Relaxed structures from a DFT study of these cases:
- a layer of atomic H on the Cu(100) surface; 10.2 H atoms/nm²
- subsurface interstitial H under the Cu(100) surface
- inward diffusion of H at the Cu(100) surface
- outward diffusion of H at the Cu(100) surface
- the transition state for diffusion of H into the Cu(100) surface

They can include metastable forms, forms that only their symmetry keeps from distorting, and reference structures, such as a clean host or a free molecule. Many lattices were held, and may come from another functional. Learned potentials proposed many of the starting structures, and made any amorphous part.

A slab (63 Cu and 6 H atoms), relaxed in rev-vdW-DF2 with the first 18 atoms held:
69
Lattice="7.6515 0 0 0 7.6515 0 0 0 24.3" pbc="T T F"
Cu 1.275 1.275 5.5
Cu 3.826 1.275 5.5
Cu 6.376 1.275 5.5
Cu 1.275 3.826 5.5
Cu 3.826 3.826 5.5
Cu 6.376 3.826 5.5
Cu 1.275 6.376 5.5
Cu 3.826 6.376 5.5
Cu 6.376 6.376 5.5
Cu 0 0 7.303
Cu 2.55 0 7.303
Cu 5.101 0 7.303
Cu 0 2.55 7.303
Cu 2.55 2.55 7.303
Cu 5.101 2.55 7.303
Cu 0 5.101 7.303
Cu 2.55 5.101 7.303
Cu 5.101 5.101 7.303
Cu 1.283 1.276 9.12
Cu 3.818 1.277 9.122
Cu 6.376 1.276 9.112
Cu 1.275 3.83 9.109
Cu 3.824 3.83 9.111
Cu 6.377 3.826 9.105
Cu 1.275 6.374 9.109
Cu 3.824 6.374 9.111
Cu 6.377 6.378 9.105
Cu 0.001 2.566 10.911
Cu 2.546 2.58 10.926
Cu 5.101 2.568 10.914
Cu 2.548 5.104 10.923
Cu 5.107 5.104 10.913
Cu 7.649 5.104 10.916
Cu 0.001 7.639 10.912
Cu 2.546 7.627 10.926
Cu 5.101 7.638 10.914
Cu 1.273 1.279 12.676
Cu 3.813 1.28 12.659
Cu 6.378 1.28 12.666
Cu 3.83 3.875 12.748
Cu 6.384 3.855 12.742
Cu 3.83 6.338 12.749
Cu 6.383 6.358 12.742
Cu 1.265 3.87 12.759
Cu 1.265 6.341 12.761
Cu 2.546 0.021 14.441
Cu 5.096 0.041 14.419
Cu 2.548 2.543 14.44
Cu 5.098 2.523 14.419
Cu 7.645 0.051 14.467
Cu 7.647 2.511 14.465
Cu 2.557 5.107 14.719
Cu 5.127 5.108 14.653
Cu 7.644 5.106 14.691
H 6.334 5.106 16.007
Cu 1.31 3.601 16.335
Cu 3.845 3.59 16.301
Cu 1.308 6.608 16.334
Cu 3.843 6.626 16.302
Cu 6.393 3.445 16.439
Cu 6.39 6.766 16.439
Cu 2.715 1.283 16.566
Cu 5.208 1.281 16.64
Cu 0.268 1.281 16.862
H 5.013 2.86 17.342
H 5.012 7.354 17.343
H 0.054 2.951 17.36
H 0.052 7.264 17.359
H 1.689 1.279 17.788

A slab (63 Cu and 6 H atoms), relaxed in rev-vdW-DF2 with the first 18 atoms held:
69
Lattice="7.6515 0 0 0 7.6515 0 0 0 24.3" pbc="T T F"
Cu 1.275 1.275 5.5
Cu 3.826 1.275 5.5
Cu 6.376 1.275 5.5
Cu 1.275 3.826 5.5
Cu 3.826 3.826 5.5
Cu 6.376 3.826 5.5
Cu 1.275 6.376 5.5
Cu 3.826 6.376 5.5
Cu 6.376 6.376 5.5
Cu 0 0 7.303
Cu 2.55 0 7.303
Cu 5.101 0 7.303
Cu 0 2.55 7.303
Cu 2.55 2.55 7.303
Cu 5.101 2.55 7.303
Cu 0 5.101 7.303
Cu 2.55 5.101 7.303
Cu 5.101 5.101 7.303
Cu 1.28 1.277 9.123
Cu 3.819 1.277 9.123
Cu 6.376 1.274 9.11
Cu 1.277 3.83 9.109
Cu 3.823 3.83 9.109
Cu 6.375 3.83 9.107
Cu 1.276 6.372 9.108
Cu 3.824 6.372 9.108
Cu 6.376 6.376 9.109
Cu 2.549 2.578 10.925
Cu 5.103 2.569 10.909
Cu 7.647 2.569 10.911
Cu 0.002 5.103 10.917
Cu 2.549 5.102 10.926
Cu 5.099 5.103 10.917
Cu 0.002 7.636 10.914
Cu 2.549 7.625 10.926
Cu 5.098 7.636 10.913
Cu 1.278 1.282 12.665
Cu 3.819 1.283 12.664
Cu 6.373 1.278 12.656
Cu 6.373 3.874 12.749
Cu 6.374 6.35 12.732
Cu 1.267 3.866 12.757
Cu 3.831 3.866 12.757
Cu 1.268 6.333 12.763
Cu 3.83 6.333 12.763
Cu 2.548 0.015 14.419
Cu 5.099 0.037 14.426
Cu 7.65 0.038 14.426
Cu 5.109 2.525 14.43
Cu 7.634 2.526 14.428
Cu 2.546 2.529 14.456
Cu 0.002 5.122 14.705
Cu 2.547 5.094 14.729
Cu 5.094 5.122 14.706
H 6.375 5.106 16.011
Cu 1.291 3.528 16.329
Cu 3.797 3.529 16.33
Cu 6.37 3.451 16.449
Cu 1.286 6.68 16.37
Cu 3.811 6.679 16.368
Cu 6.376 6.77 16.424
Cu 2.55 1.274 16.591
Cu 0.027 1.297 16.65
Cu 5.075 1.296 16.653
H 2.551 7.322 17.33
H 0.086 2.874 17.371
H 5.004 2.875 17.372
H 0.032 7.355 17.358
H 5.069 7.353 17.359
